Relaxed structures from a DFT study of N on O's site near the interface of amorphous HfO2 on amorphous InGa3Zn2O8

They can include metastable forms and reference structures, such as a clean host or a free molecule. Learned potentials proposed many of the starting structures, and made any amorphous part.

A periodic cell (Ga30Hf40In10NO159Zn20, charge +5), relaxed in r2SCAN:
260
Lattice="11 0 0 0 11 0 0 0 25.96" pbc="T T T"
O 6.367 8.384 0.004
Ga 0.899 4.914 0.205
O 0.64 1.438 0.503
Ga 1.869 9.399 0.584
O 4.582 5.747 0.745
O 4.447 10.945 0.654
O 0.62 8.064 0.834
O 3.497 8.465 0.923
Zn 4.877 1.856 0.968
O 10.329 5.868 0.975
In 9.719 2.421 1.06
O 7.757 9.95 1.359
O 1.901 5.599 1.665
O 7.287 5.862 1.73
Zn 7.335 0.827 1.807
Zn 7.19 7.96 1.793
In 9.835 9.839 1.912
Zn 5.792 4.577 2.031
O 1.049 10.389 1.957
O 3.253 1.965 2.112
O 6.293 2.62 2.133
Ga 4.615 9.767 2.112
Ga 1.461 1.337 2.215
Ga 0.559 6.827 2.319
Zn 2.75 3.849 2.351
In 3.534 6.802 2.44
O 9.163 7.8 2.374
O 9.376 0.887 2.531
O 8.992 3.696 2.533
O 0.889 3.157 2.613
Ga 9.018 5.566 2.555
O 5.369 8.083 2.805
O 5.865 0.048 3.073
O 4.239 4.736 3.301
O 1.749 7.877 3.273
O 3.403 10.16 3.446
Zn 7.602 2.947 3.582
O 10.707 5.785 3.607
Zn 4.12 1.006 3.67
Ga 1.547 9.721 3.73
O 1.23 0.756 4.095
Ga 0.436 4.156 4.116
O 10.375 9.652 4.096
O 8.282 6.011 4.308
In 9.162 7.908 4.536
In 10.142 0.848 4.558
Ga 6.814 10.59 4.562
O 3.748 6.878 4.659
Ga 5.6 7.782 4.653
O 7.197 8.82 4.748
O 8.119 0.838 5.1
O 10.414 2.979 5.138
Ga 3.775 5.003 5.104
O 6.804 3.494 5.177
O 1.94 4.631 5.182
O 3.758 1.916 5.262
Ga 7.407 5.144 5.63
O 1.768 9.437 5.612
O 5.988 6.308 5.694
Ga 2.844 8 5.8
O 5.936 0.145 6.105
In 2.004 1.15 6.055
Zn 5.246 2.713 6.109
O 4.631 8.62 6.294
O 9.874 7.818 6.512
O 10.864 0.326 6.616
Zn 0.07 9.327 6.562
O 4.304 4.359 6.795
Ga 7.538 0.97 6.881
Ga 10.588 3.23 6.95
Zn 1.738 5.071 7.109
Ga 4.726 10.265 7.128
O 2.164 7.087 7.231
Zn 5.8 7.229 7.336
O 1.289 2.604 7.387
O 10.822 4.987 7.429
O 8.166 5.185 7.351
O 3.089 0.016 7.53
O 6.416 2.233 7.644
Ga 9.621 6.383 7.619
O 9.246 2.219 7.769
O 8.332 10.68 8.009
Ga 10.017 0.489 8.333
O 7.28 7.634 8.467
In 7.79 3.536 8.681
Ga 4.412 4.455 8.694
O 0.311 9.835 8.678
O 5.665 10.223 8.74
O 4.674 6.511 8.757
Ga 2.945 7.108 8.877
O 2.566 4.929 8.996
Ga 2.132 10.4 8.984
Ga 7.39 9.355 9.052
Zn 5.582 1.327 9.244
Zn 1.985 2.634 9.167
O 4.023 2.696 9.446
O 10.04 6.979 9.402
O 6.126 4.499 9.646
O 3.231 9.005 9.57
Ga 10.515 8.715 9.991
O 7.323 1.803 10.089
O 2.058 0.819 10.159
O 0.582 3.566 10.245
In 6.312 6.595 10.173
O 10.009 0.888 10.288
O 1.812 6.961 10.309
O 8.801 9.416 10.401
O 8.748 4.169 10.577
Ga 1.417 5.158 10.63
Ga 4.757 9.747 10.553
Ga 9.398 5.897 10.826
O 6.311 8.75 10.822
O 5.113 0.473 11.005
Ga 8.287 0.591 11.098
O 0.717 9.258 11.344
Zn 0.688 0.218 11.406
Zn 6.9 3.275 11.443
In 3.787 1.974 11.463
In 10.134 2.764 11.458
O 7.954 6.751 11.491
Ga 2.257 8.21 11.62
O 4.841 6.438 11.708
O 2.623 4.129 11.884
O 10.906 5.773 11.87
Ga 7.928 8.608 12.085
O 3.8 9.116 12.166
O 8.249 2.083 12.508
O 5.238 3.421 12.48
Ga 4.214 4.966 12.475
O 7.943 10.55 12.592
O 0.366 1.551 12.765
O 2.119 6.838 12.898
O 3.144 0.862 13.05
Zn 5.232 7.843 12.96
O 9.673 8.258 13.081
N 1.825 3.533 13.3
O 0.958 4.177 13.616
Hf 0.049 6.872 13.654
O 6.956 8.178 13.661
Zn 3.974 10.182 13.841
Zn 9.712 9.888 13.96
Hf 7.348 0.981 14.138
O 3.983 5.289 14.32
Hf 1.699 1.177 14.383
O 9.545 5.791 14.545
Zn 7.806 6.732 14.517
O 1.239 8.409 14.535
Hf 2.848 7.036 14.804
O 4.462 8.235 14.803
O 7.02 4.863 14.899
O 5.689 10.603 14.944
O 5.785 2.037 14.951
O 0.152 10.778 14.954
Hf 5.297 3.942 15.139
O 8.635 2.344 15.164
O 1.165 5.876 15.233
O 8.491 10.784 15.224
O 2.73 10.73 15.443
O 3.123 2.436 15.519
Hf 8.937 4.261 15.719
O 0.53 2.146 15.776
Hf 9.856 1.023 16.173
Hf 5.999 8.898 16.249
Hf 4.513 0.824 16.285
O 7.616 7.556 16.366
Hf 1.052 9.451 16.354
O 2.361 7.672 16.724
O 10.584 7.906 16.727
O 10.72 4.282 16.895
O 5.266 4.167 17.07
Hf 1.832 2.983 17.152
Hf 0.704 6.233 17.191
O 8.116 4.607 17.41
O 4.64 9.948 17.387
O 5.195 7.388 17.456
O 10.242 10.401 17.459
O 5.92 1.304 17.626
Hf 8.888 8.486 17.84
O 7.277 9.757 17.808
O 3.418 1.881 17.949
O 9.386 1.915 17.91
Hf 6.62 5.894 17.908
O 2.086 4.842 17.986
O 2.056 10.041 17.978
Hf 3.485 8.248 18.427
O 0.912 1.861 18.533
Hf 5.245 2.943 18.851
Hf 10.115 3.7 18.918
O 10.675 5.778 18.924
O 8.028 6.956 18.884
O 1.529 7.562 19.054
Hf 6.487 0.126 19.305
Hf 10.118 0.49 19.26
Hf 2.684 0.499 19.402
O 5.951 4.904 19.456
O 10.017 8.467 19.546
O 3.732 6.554 19.677
O 6.921 2.205 19.806
O 4.667 1.009 19.988
Hf 1.751 5.696 20.008
O 3.438 9.557 20.038
O 8.746 4.515 20.067
O 8.404 10.844 20.084
O 0.77 10.825 20.216
O 0.688 3.939 20.316
O 4.143 3.495 20.448
O 9.879 2.123 20.483
Hf 9.397 6.465 20.489
Hf 0.783 8.798 20.609
O 6.188 9.836 20.93
O 2.358 1.65 21.13
Hf 4.707 5.396 21.207
O 0.351 6.797 21.322
Hf 7.651 3.321 21.368
O 8.114 7.717 21.414
Hf 0.556 2.326 21.61
O 2.631 5.616 21.789
Hf 4.395 9.099 21.876
Hf 8.099 9.664 21.862
O 6.613 4.942 21.971
O 5.308 7.231 22.021
O 10.276 9.494 21.965
Hf 4.216 2.078 22.052
O 2.297 8.472 22.056
O 9.079 5.562 22.373
O 4.236 0.014 22.523
O 6.244 2.193 22.496
O 4.255 4.034 22.914
O 8.736 2.824 22.989
Hf 7.24 6.686 22.977
Hf 1.681 6.827 23.137
O 0.523 3.513 23.181
O 0.445 0.974 23.283
O 7.216 8.736 23.516
O 8.697 10.796 23.509
Hf 10.677 10.194 23.796
Hf 9.67 4.428 23.94
O 3.202 1.775 24.033
O 0.396 8.269 24.004
O 4.273 8.956 24.023
Hf 7.143 2.194 24.423
O 3.151 6.388 24.425
O 0.348 5.837 24.515
O 5.847 5.981 24.486
O 6.109 0.332 24.641
Hf 3.97 10.904 24.573
Hf 1.308 2.207 24.738
O 8.593 6.5 24.665
Hf 4.186 4.503 24.82
O 1.956 10.41 25.022
O 8.081 3.905 25.136
Hf 7.528 9.994 25.197
O 5.466 3.014 25.398
Hf 10.243 7.403 25.438
Hf 4.688 7.501 25.373
O 9.633 9.428 25.521
O 10.72 3.538 25.564
O 2.38 3.848 25.564
Zn 7.272 5.505 25.826
O 8.221 1.235 25.906

A periodic cell (Ga30Hf40In10NO159Zn20, charge +4, net moment 1 μB), relaxed in r2SCAN:
260
Lattice="11 0 0 0 11 0 0 0 25.96" pbc="T T T"
O 6.365 8.381 0.001
Ga 0.901 4.912 0.194
O 0.647 1.442 0.498
Ga 1.869 9.398 0.578
O 4.583 5.748 0.74
O 4.449 10.945 0.652
O 0.61 8.073 0.834
O 3.495 8.463 0.916
Zn 4.878 1.857 0.966
O 10.333 5.868 0.968
In 9.725 2.417 1.057
O 7.755 9.95 1.353
O 1.905 5.597 1.653
O 7.284 5.857 1.73
Zn 7.338 0.825 1.806
Zn 7.185 7.958 1.791
In 9.833 9.832 1.904
O 1.051 10.391 1.949
Zn 5.791 4.573 2.03
O 3.255 1.965 2.114
O 6.297 2.618 2.127
Ga 4.616 9.768 2.109
Ga 1.462 1.335 2.215
Ga 0.563 6.82 2.31
Zn 2.748 3.85 2.354
In 3.537 6.802 2.438
O 9.15 7.787 2.37
O 9.374 0.884 2.527
O 8.994 3.698 2.52
O 0.891 3.156 2.61
Ga 9.017 5.568 2.554
O 5.368 8.085 2.802
O 5.865 0.048 3.077
O 4.238 4.741 3.296
O 1.752 7.873 3.257
O 3.4 10.155 3.439
Zn 7.613 2.947 3.577
O 10.711 5.779 3.598
Zn 4.116 0.999 3.675
Ga 1.541 9.714 3.721
O 1.228 0.749 4.092
Ga 0.434 4.149 4.119
O 10.374 9.642 4.069
O 8.291 5.997 4.314
In 9.161 7.902 4.535
In 10.141 0.829 4.56
Ga 6.813 10.596 4.572
O 3.749 6.884 4.659
Ga 5.601 7.791 4.655
O 7.2 8.824 4.734
O 8.122 0.835 5.108
O 10.408 2.961 5.123
Ga 3.781 5.007 5.104
O 6.794 3.491 5.158
O 1.944 4.63 5.171
O 3.754 1.894 5.273
Ga 7.401 5.133 5.633
O 1.759 9.433 5.599
O 6.001 6.32 5.687
Ga 2.855 8.013 5.807
O 5.941 0.145 6.115
In 2 1.117 6.062
Zn 5.25 2.695 6.112
O 4.642 8.627 6.292
O 9.87 7.806 6.505
O 10.852 0.302 6.619
Zn 0.084 9.3 6.595
O 4.344 4.361 6.769
Ga 7.548 0.974 6.899
Ga 10.578 3.204 6.94
Zn 1.718 5.076 7.094
Ga 4.738 10.265 7.148
O 2.15 7.11 7.226
Zn 5.814 7.22 7.34
O 1.276 2.58 7.375
O 10.802 4.973 7.361
O 8.146 5.174 7.359
O 3.08 10.976 7.527
O 6.419 2.235 7.648
Ga 9.608 6.365 7.609
O 9.229 2.203 7.758
O 8.324 10.67 8.025
Ga 10.01 0.471 8.345
O 7.276 7.639 8.479
In 7.791 3.527 8.714
Ga 4.41 4.442 8.678
O 4.683 6.501 8.748
O 0.313 9.797 8.668
O 5.66 10.248 8.762
O 2.565 4.928 8.921
Ga 2.945 7.062 8.868
Ga 2.135 10.369 8.995
Ga 7.387 9.354 9.09
Zn 1.973 2.603 9.161
Zn 5.554 1.348 9.265
O 4.013 2.691 9.405
O 10.054 6.935 9.377
O 3.238 8.988 9.604
O 6.122 4.498 9.66
Ga 10.529 8.661 9.98
O 2.014 0.799 10.136
O 7.291 1.829 10.113
O 0.581 3.553 10.234
In 6.305 6.599 10.191
O 9.989 0.886 10.274
O 1.858 6.906 10.32
O 8.834 9.365 10.401
O 8.772 4.145 10.608
Ga 4.757 9.788 10.582
Ga 1.509 5.089 10.67
Ga 9.426 5.874 10.826
O 6.327 8.789 10.819
O 5.043 0.532 11.024
Ga 8.284 0.648 11.118
O 0.737 9.196 11.323
Zn 0.666 0.149 11.377
In 3.763 2.108 11.499
In 10.197 2.749 11.518
Zn 6.912 3.321 11.488
O 7.976 6.743 11.476
Ga 2.303 8.184 11.598
O 4.859 6.472 11.73
O 2.728 4.105 11.771
O 10.943 5.811 11.855
Ga 7.962 8.603 12.073
O 3.813 9.136 12.188
O 8.248 2.094 12.528
Ga 4.148 5.008 12.478
O 5.294 3.506 12.581
O 7.96 10.559 12.578
O 0.261 1.363 12.787
O 2.166 6.832 12.903
Zn 5.247 7.858 12.991
O 3.14 0.935 13.061
O 9.693 8.258 13.094
O 0.431 4 13.523
Hf 0.083 6.861 13.647
O 6.983 8.195 13.65
N 1.501 3.604 13.7
Zn 3.957 10.228 13.827
Zn 9.738 9.924 13.911
Hf 7.346 0.978 14.139
O 4.037 5.34 14.342
Hf 1.659 1.194 14.353
Zn 7.851 6.772 14.519
O 1.262 8.41 14.531
O 9.568 5.822 14.58
Hf 2.87 7.031 14.812
O 4.484 8.239 14.832
O 7.073 4.886 14.925
O 5.678 10.61 14.945
O 5.786 2.035 14.952
O 0.144 10.76 14.986
Hf 5.343 3.961 15.077
O 8.634 2.342 15.174
O 1.188 5.881 15.238
O 8.485 10.773 15.214
O 2.73 10.74 15.429
O 3.118 2.424 15.551
Hf 8.968 4.261 15.714
O 0.519 2.114 15.808
Hf 9.841 1.001 16.179
Hf 4.495 0.851 16.267
Hf 5.992 8.913 16.256
Hf 1.07 9.451 16.341
O 7.615 7.566 16.372
O 2.378 7.68 16.735
O 10.6 7.916 16.737
O 10.762 4.272 16.892
O 5.316 4.167 17.036
Hf 1.829 2.987 17.149
Hf 0.724 6.238 17.173
O 8.185 4.603 17.431
O 4.642 9.955 17.407
O 5.209 7.394 17.474
O 10.221 10.399 17.484
O 5.914 1.308 17.622
Hf 8.897 8.494 17.835
O 7.286 9.768 17.816
O 9.389 1.92 17.913
Hf 6.641 5.891 17.87
O 3.425 1.905 17.969
O 2.101 4.851 17.994
O 2.056 10.057 17.98
Hf 3.495 8.261 18.427
O 0.924 1.855 18.55
Hf 5.25 2.958 18.822
Hf 10.093 3.717 18.899
O 10.676 5.788 18.913
O 8.038 6.957 18.874
O 1.535 7.574 19.06
Hf 6.48 0.133 19.294
Hf 10.116 0.501 19.265
Hf 2.677 0.514 19.396
O 5.948 4.928 19.428
O 10.017 8.471 19.554
O 3.733 6.567 19.683
O 6.92 2.217 19.794
O 4.666 1.009 19.994
Hf 1.749 5.702 19.997
O 3.421 9.562 20.049
O 8.743 4.53 20.076
O 8.398 10.859 20.093
O 0.766 10.837 20.231
O 0.678 3.95 20.31
O 4.162 3.5 20.439
O 9.863 2.141 20.485
Hf 9.4 6.477 20.479
Hf 0.794 8.806 20.6
O 6.183 9.833 20.924
O 2.36 1.665 21.133
Hf 4.712 5.402 21.186
O 0.353 6.805 21.32
Hf 7.658 3.315 21.357
O 8.106 7.719 21.407
Hf 0.554 2.34 21.595
O 2.631 5.613 21.781
Hf 4.395 9.101 21.87
Hf 8.096 9.666 21.853
Hf 4.224 2.079 22.035
O 6.619 4.942 21.955
O 5.309 7.232 22.022
O 10.271 9.493 21.964
O 2.297 8.475 22.064
O 9.085 5.576 22.377
O 4.239 0.015 22.521
O 6.252 2.19 22.492
O 4.26 4.032 22.905
O 8.738 2.825 22.988
Hf 7.24 6.685 22.968
Hf 1.679 6.826 23.124
O 0.523 3.516 23.174
O 0.44 0.977 23.277
O 7.216 8.736 23.512
O 8.691 10.799 23.504
Hf 10.672 10.197 23.786
Hf 9.67 4.43 23.933
O 3.204 1.775 24.031
O 0.396 8.27 24.002
O 4.275 8.959 24.021
Hf 7.146 2.195 24.418
O 3.15 6.387 24.418
O 0.347 5.838 24.509
O 5.846 5.978 24.48
O 6.109 0.333 24.64
Hf 3.972 10.907 24.568
Hf 1.309 2.204 24.728
O 8.587 6.508 24.668
Hf 4.188 4.5 24.807
O 1.959 10.412 25.018
O 8.078 3.911 25.127
Hf 7.526 9.991 25.191
O 5.466 3.014 25.393
Hf 10.242 7.403 25.43
Hf 4.686 7.498 25.366
O 9.629 9.429 25.515
O 10.719 3.537 25.558
O 2.379 3.848 25.552
Zn 7.269 5.508 25.824
O 8.225 1.238 25.901

A periodic cell (Ga30Hf40In10NO159Zn20, charge +4, net moment 1 μB), relaxed in r2SCAN:
260
Lattice="11 0 0 0 11 0 0 0 25.96" pbc="T T T"
O 6.393 8.339 0.003
Ga 0.916 4.909 0.207
O 0.632 1.415 0.494
Ga 1.874 9.375 0.581
O 4.58 5.736 0.745
O 4.438 10.949 0.656
O 0.685 7.989 0.764
O 3.513 8.463 0.918
Zn 4.872 1.86 0.977
O 10.317 5.852 0.954
In 9.715 2.43 1.061
O 7.721 9.952 1.37
O 1.896 5.591 1.673
O 7.286 5.869 1.715
Zn 7.318 0.839 1.81
Zn 7.189 7.957 1.81
In 9.803 9.863 1.909
O 1.018 10.363 1.929
Zn 5.793 4.58 2.046
O 3.239 1.969 2.11
O 6.283 2.626 2.147
Ga 4.608 9.776 2.117
Ga 1.446 1.337 2.204
Ga 0.537 6.826 2.299
O 9.184 7.809 2.347
Zn 2.748 3.853 2.368
In 3.517 6.814 2.444
O 9.351 0.902 2.529
O 8.964 3.697 2.52
O 0.874 3.164 2.588
Ga 9.001 5.561 2.555
O 5.362 8.098 2.798
O 5.838 0.063 3.08
O 1.716 7.887 3.245
O 4.226 4.777 3.301
O 3.369 10.164 3.427
Zn 7.619 2.92 3.616
O 10.679 5.79 3.583
Zn 4.096 1.005 3.676
Ga 1.504 9.725 3.708
O 1.195 0.768 4.06
Ga 0.411 4.164 4.092
O 10.341 9.677 4.072
O 8.255 6.035 4.29
In 9.149 7.926 4.522
In 10.113 0.86 4.56
Ga 6.802 10.636 4.574
O 3.725 6.942 4.659
Ga 5.586 7.842 4.653
O 7.195 8.867 4.713
O 8.081 0.92 5.08
O 10.338 3.008 5.078
O 1.909 4.701 5.131
Ga 3.746 5.067 5.096
O 6.761 3.541 5.153
O 3.721 1.921 5.257
Ga 7.366 5.183 5.62
O 1.718 9.485 5.582
O 5.984 6.386 5.689
Ga 2.845 8.088 5.805
In 1.963 1.14 6.034
O 5.933 0.189 6.112
Zn 5.205 2.747 6.092
O 4.632 8.689 6.28
O 9.821 7.861 6.498
O 10.819 0.354 6.612
Zn 0.05 9.336 6.601
O 4.329 4.425 6.738
Ga 7.523 1.054 6.895
Ga 10.494 3.286 6.894
Zn 1.628 5.187 7.034
Ga 4.731 10.322 7.149
O 1.22 2.682 7.234
O 2.093 7.214 7.215
O 10.721 5.059 7.309
Zn 5.811 7.287 7.342
O 8.076 5.248 7.356
O 3.052 10.988 7.486
O 6.348 2.28 7.639
Ga 9.53 6.448 7.63
O 9.147 2.274 7.708
O 8.283 10.73 8.015
Ga 9.965 0.547 8.331
O 7.276 7.705 8.482
Ga 4.358 4.529 8.637
O 0.266 9.839 8.645
In 7.673 3.598 8.696
O 4.645 6.61 8.735
O 2.523 5.049 8.845
O 5.618 10.328 8.786
Ga 2.879 7.087 8.86
Ga 2.082 10.403 8.946
Zn 1.924 2.708 8.996
Ga 7.358 9.419 9.117
Zn 5.463 1.413 9.269
O 3.933 2.769 9.312
O 10.031 7.05 9.389
O 6.015 4.559 9.652
O 3.171 9.061 9.67
O 1.894 0.922 9.931
O 0.538 3.649 10.039
Ga 10.508 8.783 10.016
O 7.208 1.872 10.114
O 9.921 1.024 10.214
In 6.27 6.648 10.185
O 1.78 6.976 10.318
O 8.809 9.477 10.427
O 8.688 4.307 10.458
Ga 1.437 5.148 10.63
Ga 4.728 9.864 10.597
Ga 9.374 5.993 10.803
O 6.273 8.828 10.804
O 4.818 0.637 11.035
Ga 8.26 0.696 11.128
In 10.055 2.946 11.245
O 0.748 9.337 11.333
Zn 0.879 0.322 11.427
In 3.532 2.232 11.384
O 7.933 6.842 11.489
Zn 6.686 3.169 11.563
Ga 2.292 8.283 11.56
O 2.636 4.207 11.699
O 4.816 6.46 11.717
O 10.871 5.704 11.858
Ga 7.959 8.695 12.135
O 3.839 9.188 12.218
O 8.115 2.134 12.523
Ga 4.036 5.033 12.474
O 7.678 10.594 12.492
O 5.081 3.459 12.614
O 2.248 1.223 12.656
O 10.468 0.675 12.793
O 2.117 6.964 12.898
Zn 5.282 7.768 12.973
O 9.72 8.284 13.032
O 10.767 2.852 13.246
Hf 0.013 6.791 13.606
N 10.772 1.637 13.722
O 6.967 8.19 13.699
Zn 10.284 9.887 13.855
Zn 4.262 9.985 13.909
Hf 7.5 0.874 14.143
O 3.968 5.352 14.34
Zn 7.777 6.701 14.495
Hf 1.946 1.266 14.577
O 9.509 5.809 14.56
O 1.088 8.36 14.647
O 6.956 4.832 14.795
Hf 2.801 7.017 14.807
O 4.481 8.182 14.85
O 5.909 1.987 14.921
O 5.972 10.527 15.013
O 8.874 10.73 15.044
Hf 5.218 3.874 15.052
O 1.157 5.75 15.11
O 0.564 10.772 15.228
O 3.233 10.906 15.195
O 8.659 2.266 15.294
O 3.355 2.547 15.488
Hf 8.8 4.219 15.648
O 0.798 2.193 16.01
Hf 10.066 1.021 16.118
Hf 4.796 0.823 16.291
Hf 6.055 8.827 16.281
O 7.601 7.446 16.42
Hf 0.936 9.255 16.544
O 2.311 7.547 16.763
O 10.523 7.746 16.828
O 10.522 4.289 16.875
O 5.213 4.103 17.039
Hf 0.598 6.017 17.034
Hf 2.138 2.95 17.267
O 7.934 4.519 17.321
O 4.778 9.965 17.412
O 5.166 7.357 17.464
O 10.273 10.31 17.49
O 6.173 1.306 17.674
O 7.336 9.692 17.836
O 3.643 1.767 17.916
O 9.602 1.838 17.933
Hf 6.583 5.853 17.872
Hf 8.879 8.39 17.912
O 2.208 10.04 17.865
O 2.045 4.837 17.972
Hf 3.499 8.234 18.418
O 1.171 1.88 18.646
Hf 5.403 2.917 18.863
Hf 10.271 3.619 18.934
O 10.756 5.746 18.945
O 8.019 6.858 18.928
O 1.575 7.686 19.169
Hf 6.565 0.088 19.331
Hf 10.168 0.413 19.285
Hf 2.788 0.446 19.388
O 5.978 4.873 19.459
O 3.731 6.492 19.632
O 10 8.404 19.607
O 7.027 2.187 19.891
O 4.772 0.982 20.006
O 8.82 4.406 19.98
Hf 1.755 5.755 19.978
O 3.574 9.536 20.024
O 0.869 10.722 20.135
O 8.461 10.802 20.114
O 4.195 3.438 20.421
O 0.783 3.937 20.357
O 10.021 2.05 20.507
Hf 9.415 6.375 20.471
Hf 0.762 8.768 20.709
O 6.255 9.787 20.963
O 2.445 1.551 21.155
Hf 4.695 5.349 21.18
Hf 7.736 3.351 21.419
O 0.337 6.755 21.371
O 8.215 7.662 21.483
Hf 0.674 2.315 21.615
O 2.643 5.618 21.771
Hf 4.447 9.075 21.88
Hf 8.134 9.624 21.902
Hf 4.288 2.042 22.045
O 6.591 4.914 21.964
O 5.329 7.194 21.997
O 10.29 9.555 21.995
O 2.333 8.457 22.071
O 9.034 5.373 22.3
O 6.297 2.192 22.525
O 4.304 10.987 22.538
O 4.249 4.002 22.899
O 8.777 2.763 23.042
Hf 7.231 6.64 22.961
Hf 1.704 6.801 23.141
O 0.571 3.495 23.198
O 0.48 0.961 23.291
O 7.216 8.699 23.529
O 8.703 10.767 23.555
Hf 10.699 10.203 23.843
O 3.229 1.747 24.043
Hf 9.694 4.395 23.956
O 0.379 8.255 23.976
O 4.291 8.927 24.033
Hf 7.167 2.165 24.442
O 3.176 6.362 24.421
O 0.367 5.82 24.508
O 5.862 5.949 24.488
O 8.633 6.43 24.597
Hf 3.981 10.877 24.577
O 6.117 0.309 24.663
Hf 1.336 2.196 24.746
Hf 4.203 4.476 24.81
O 1.951 10.381 25.012
O 8.111 3.874 25.168
Hf 7.526 9.969 25.211
O 5.484 3.002 25.401
Hf 10.247 7.386 25.426
Hf 4.703 7.472 25.388
O 10.748 3.524 25.573
O 2.401 3.837 25.572
O 9.644 9.407 25.561
Zn 7.296 5.486 25.819
O 8.238 1.208 25.923
